Computed values

r2SCAN meta-GGA gives Mn on Y's site in cubic Y2O3 in Ia-3 (in its lowest form at each charge) (remark: the supercell may bias an open shell's anisotropy; not checked against measurements) a slope of the formation energy with tensile biaxial strain in the (001) plane (charge +1, Fermi level at the valence band top) of 166 meV/%, a slope of the formation energy with tensile strain under uniaxial stress along [110] (charge +1, Fermi level at the valence band top, minimum over orientations) of 53 meV/% and a slope of the formation energy with tensile strain under uniaxial stress along [110] (charge +1, Fermi level at the valence band top, maximum over orientations) of 80 meV/%.
r2SCAN meta-GGA predicts that Ru on In's site in bixbyite In2O3 in Ia-3 (in its lowest form at each charge) (remark: the supercell may bias an open shell's anisotropy; not checked against measurements) has a slope of the formation energy with tensile biaxial strain in the (001) plane (charge +2, Fermi level at the valence band top) of 41 meV/%, a slope of the formation energy with tensile strain under uniaxial stress along [110] (charge +2, Fermi level at the valence band top, minimum over orientations) of -3 meV/% and a slope of the formation energy with tensile strain under uniaxial stress along [110] (charge +2, Fermi level at the valence band top, maximum over orientations) of 31 meV/%.